{"formula": "SiH3N(C(CH3)(NCH3))(CH3) adsorbed on Si-terminated CoSi2(111)", "xc": "rev-vdW-DF2", "minimum bond length from adsorbed-species nitrogen to surface silicon [Å]": 1.94, "longest intra-adsorbate C-N bond length [Å]": 1.47, "d(C–C) in the adsorbate [Å]": 1.50, "adsorbate N–Si bond length [Å]": 1.80, "longest intra-adsorbate Si-H bond length [Å]": 1.50}
{"formula": "SiIN(C(CH3)(NCH3))(CH3)* on NiSi(111) (Ni/Si termination)", "xc": "rev-vdW-DF2", "minimum bond length from adsorbed-species nitrogen to surface silicon [Å]": 1.86, "minimum bond length from adsorbed-species silicon to surface nickel [Å]": 2.27, "shortest silicon-silicon bond from adsorbate to surface [Å]": 2.43, "longest intra-adsorbate C-N bond length [Å]": 1.48, "d(C–C) in the adsorbate [Å]": 1.50, "adsorbate N–Si bond length [Å]": 1.87}
{"formula": "(CH3)3CN* on Si-terminated tetragonal MoSi2(112) precovered with 16.9 Si*/nm²", "case": "in-plane cell area 1.24 nm²", "xc": "rev-vdW-DF2", "remark": "the surface itself rearranges; the layer rearranges into a lower form than its reference", "minimum bond length from adsorbed-species nitrogen to surface silicon [Å]": 1.78, "longest carbon-carbon bond length in the adsorbate [Å]": 1.54, "adsorbate C–N bond length [Å]": 1.52}
{"formula": "HNMe2 adsorbed on dried amorphous SiO2, with strained, exposed Si and 1.4 free OH per nm²", "case": "coverage 0.69 per nm², intact", "xc": "r2SCAN+rVV10", "remark": "one small patch, and a learned potential made the glass; the surface is metastable, as it has a lower form", "min. d(N–Si), adsorbate N to surface Si [Å]": 1.90, "largest-magnitude change in C-N bond length on adsorption (signed) [Å]": 0.036, "largest-magnitude change in C-H bond length on adsorption (signed) [Å]": -0.017}